DFT results

ordered K0.5Na0.5CuSe [P-3m1]
functional: PET-OMAD-S (machine-learned potential)
bulk modulus: 41 GPa

HfZrFe7 [Cm], 1 + 1 superlattice
functional: PET-OMat-S (machine-learned potential)
bulk modulus: 150 GPa

Co2Ni3Pt3Al4 [Pc], 2 + 2 superlattice
functional: PET-OMat-S (machine-learned potential)
bulk modulus: 169 GPa

AgAuCu4 [Amm2], 1 + 1 superlattice
functional: MACE-MPA-0 (machine-learned potential)
bulk modulus: 122 GPa

cubic Laves phase LaAl2
functional: PBEsol
bulk modulus: 72 GPa
measured: bulk modulus 69 GPa

LaGdTa2O8 [P-1], 2 + 2 superlattice
functional: MACE-MPA-0 (machine-learned potential)
bulk modulus: 129 GPa

Sr2AgPdAu8 [P-6m2], 1 + 1 superlattice
functional: PET-MAD-S 1.6 (machine-learned potential)
bulk modulus: 95 GPa

Sr2MnZnO2Se2 [P3m1]
functional: PET-OMat-S (machine-learned potential)
bulk modulus: 54 GPa

MgMnW2O8 [P-1], 2 + 2 superlattice
functional: PET-OMat-S (machine-learned potential)
remark: not the ground state
bulk modulus: 129 GPa

Hf3Ru2Ir [P4/mmm]
functional: PBEsol
bulk modulus: 216 GPa

ZnRuPt3 [P2/m], 1 + 1 superlattice
functional: SevenNet-0 (machine-learned potential)
bulk modulus: 202 GPa

MnCuCo4Sn2 [P4/mmm], 1 + 1 superlattice
functional: r2SCAN
remark: doubtful: it relaxed to a cell whose proportions differ from the given one's by over 8%
bulk modulus: 147 GPa